Simulation summary

| Formula | Symmetry | System | Theory | Relative weight of the Wigner coherence term in κ_lat at 300 K (BTE with an ML interatomic potential) [%] | Relative contribution of four-phonon processes to the scattering of heat-carrying modes at 300 K, from the Boltzmann transport equation with a machine-learned potential [%] | Phonon MFP at 50% of cumulative κL at 300 K from the Boltzmann transport equation with an MLIP [nm] | Lattice thermal conductivity along the a axis at 300 K from the Boltzmann transport equation with a machine learning interatomic potential [W m⁻¹ K⁻¹] | Lattice thermal conductivity along the b axis at 300 K from the Boltzmann transport equation with a machine-learning potential [W m⁻¹ K⁻¹] | κph ∥ c (300 K, BTE, ML potential) [W m⁻¹ K⁻¹] |
|---|---|---|---|---|---|---|---|---|---|
| Mg2ZnSb2 | I41/acd | temperature: 300 | Boltzmann equation in PET-MAD, on a structure that the potential relaxed and DFT didn't | 22.50 | 7.3 | 63.7 | 1.34 | 1.34 | 1.17 |
| Ag2Pb2Hg2O5 | Pnna, orthorhombic | temperature: 300 | Boltzmann equation in PET-MAD, on a structure that the potential relaxed and DFT didn't | 24.62 | 7.8 | 12.5 | 1.06 | 1.08 | 0.55 |
| SrZn2P2 | P-3m1, trigonal | temperature: 300 | Boltzmann equation in PET-MAD, on a structure that the potential relaxed and DFT didn't | 1.19 | 12.5 | 49.3 | 10.09 | 10.09 | 7.75 |
| Ag2AlBTe4 | I-4, tetragonal | temperature: 300 | Boltzmann equation in PET-MAD, on a structure that the potential relaxed and DFT didn't | 4.90 | 12.9 | 57.9 | 1.93 | 1.93 | 1.79 |
| CuPd3O4 | Pnnm, orthorhombic | temperature: 300 | Boltzmann equation in PET-MAD, on a structure that the potential relaxed and DFT didn't | 0.86 | 7.7 | 106.1 | 32.52 | 34.39 | 38.34 |
| GaAlO3 | C2/m, monoclinic | temperature: 300 | Boltzmann equation in PET-MAD, on a structure that the potential relaxed and DFT didn't | 1.28 | 3.2 | 58.1 | 18.38 | 33.11 | 22.36 |
| vanadium(III) oxyfluoride | P42/m, tetragonal | temperature: 300 | Boltzmann equation in PET-OMat, on a structure that the potential relaxed and DFT didn't | 3.41 | 5.4 | 17.0 | 8.82 | 8.82 | 20.95 |
| LiAgCdSnTe2Se2 | C2, monoclinic | temperature: 300 | Boltzmann equation in PET-MAD, on a structure that the potential relaxed and DFT didn't | 5.16 | 24.3 | 57.1 | 1.40 | 1.21 | 1.48 |
| Pd3SnO8 | R-3m, rhombohedral | temperature: 300 | Boltzmann equation in PET-MAD, on a structure that the potential relaxed and DFT didn't | 1.00 | 3.0 | 168.1 | 40.26 | 40.26 | 46.84 |
| Mg7Ge2Bi2 | P-4m2 | temperature: 300 | Boltzmann equation in PET-MAD, on a structure that the potential relaxed and DFT didn't | 20.01 | 5.0 | 60.1 | 1.60 | 1.60 | 1.09 |
| TiGeO4 | Cmmm, orthorhombic | temperature: 300 | Boltzmann equation in PET-MAD, on a structure that the potential relaxed and DFT didn't | 2.94 | 7.7 | 20.5 | 15.45 | 12.76 | 24.88 |
| CsCuO2 | Cmcm, orthorhombic | temperature: 300 | Boltzmann equation in PET-MAD, on a structure that the potential relaxed and DFT didn't | 5.00 | 20.0 | 7.1 | 0.57 | 0.68 | 8.96 |
| TlMnGaO5 | Pbam, orthorhombic | temperature: 300 | Boltzmann equation in PET-OMat, on a structure that the potential relaxed and DFT didn't | 28.21 | 11.4 | 4.5 | 1.72 | 1.80 | 2.80 |
| Ag2NiMnO4 | P2/m, monoclinic | temperature: 300 | Boltzmann equation in PET-OMat, on a structure that the potential relaxed and DFT didn't | 1.00 | 14.9 | 37.8 | 13.90 | 16.16 | 21.96 |
| SrCu6O4 | Pban | temperature: 300 | Boltzmann equation in PET-MAD, on a structure that the potential relaxed and DFT didn't | 15.32 | 14.1 | 12.6 | 2.22 | 1.73 | 1.31 |
| TlGaAl2S5 | Pna21, orthorhombic | temperature: 300 | Boltzmann equation in PET-MAD, on a structure that the potential relaxed and DFT didn't | 50.00 | 15.0 | 1.3 | 0.35 | 0.42 | 0.62 |
| CsCuO | Cmcm, orthorhombic | temperature: 300 | Boltzmann equation in PET-MAD, on a structure that the potential relaxed and DFT didn't | 10.81 | 21.4 | 2.9 | 0.81 | 0.52 | 1.94 |
| CsSc2SbO6 | R-3 | temperature: 300 | Boltzmann equation in PET-MAD, on a structure that the potential relaxed and DFT didn't | 4.00 | 8.0 | 19.4 | 6.73 | 6.73 | 0.82 |
| BaCu2SiTe4 | P3121, trigonal | temperature: 300 | Boltzmann equation in PET-MAD, on a structure that the potential relaxed and DFT didn't | 13.99 | 7.0 | 37.9 | 1.08 | 1.08 | 1.17 |
| MgRhIrS4 | Imma, orthorhombic | temperature: 300 | Boltzmann equation in PET-MAD, on a structure that the potential relaxed and DFT didn't | 0.60 | 2.3 | 168.8 | 20.60 | 18.44 | 18.74 |
| CdGaPTe | R3m, rhombohedral | temperature: 300 | Boltzmann equation in PET-MAD, on a structure that the potential relaxed and DFT didn't | 0.74 | 16.5 | 67.4 | 6.88 | 6.88 | 3.47 |
| Mg5ZnSb2As2 | P3m1 | temperature: 300 | Boltzmann equation in PET-MAD, on a structure that the potential relaxed and DFT didn't | 25.82 | 9.7 | 5.9 | 0.90 | 0.90 | 0.83 |
| CuB3SeS3 | C2/m, monoclinic | temperature: 300 | Boltzmann equation in PET-MAD, on a structure that the potential relaxed and DFT didn't | 4.90 | 8.9 | 11.2 | 3.01 | 8.38 | 3.46 |
| UVB2O6 | R-3, rhombohedral | temperature: 300, grain: 50 | Boltzmann equation in PET-OMat, on a structure that the potential relaxed and DFT didn't | 2.99 | 6.8 | 79.8 | 8.91 | 8.91 | 8.59 |
| Rb3TlCu4Ge4Se12 | P4cc, tetragonal | temperature: 300 | Boltzmann equation in PET-MAD, on a structure that the potential relaxed and DFT didn't | 44.21 | 17.3 | 5.2 | 0.31 | 0.31 | 0.72 |
| K2Na2BeP2 | C2/m, monoclinic | temperature: 300 | Boltzmann equation in PET-MAD, on a structure that the potential relaxed and DFT didn't | 8.00 | 11.0 | 17.8 | 1.62 | 2.21 | 2.09 |
| ThOs4As10P2 | C2/m, monoclinic | temperature: 300 | Boltzmann equation in PET-MAD, on a structure that the potential relaxed and DFT didn't | 6.08 | 6.2 | 17.2 | 3.31 | 3.51 | 3.30 |
| BeCo2O4 | Fd-3m, cubic | temperature: 300 | Boltzmann equation in PET-MAD, on a structure that the potential relaxed and DFT didn't | 0.86 | 2.1 | 104.0 | 68.76 | 68.76 | 68.76 |
| MgMnF4 | Cmmm, orthorhombic | temperature: 300 | Boltzmann equation in PET-OMat, on a structure that the potential relaxed and DFT didn't | 3.79 | 9.5 | 14.7 | 7.34 | 8.71 | 13.05 |
| Te5S | C2, monoclinic | temperature: 300 | Boltzmann equation in PET-MAD, on a structure that the potential relaxed and DFT didn't | 7.17 | 9.6 | 11.8 | 0.89 | 0.53 | 1.27 |
| Y2Pt2O5 | P42/m | temperature: 300, grain: 50 | Boltzmann equation in PET-MAD, on a structure that the potential relaxed and DFT didn't | 4.98 | 8.7 | 33.4 | 5.11 | 5.11 | 7.56 |
| Li2CuVS4 | P-42m, tetragonal | temperature: 300 | Boltzmann equation in PET-MAD, on a structure that the potential relaxed and DFT didn't | 1.71 | 20.2 | 32.5 | 3.09 | 3.09 | 10.16 |